Calculated properties

RuPtAgAl6 in P4mm; r²SCAN; unit-cell parameter a 4.313 angstrom; cell length c 8.558 angstrom; crystal density 5.902 g/cm³; average nearest-neighbor distance 2.549 angstrom; average bond length from Ag to its 10 closest atoms 2.684 angstrom
benitoite-type BaSi4O9; rev-vdW-DF2 (remark: doubtful: it includes the strain energy of another functional's geometry); E_form -3.0 eV atom⁻¹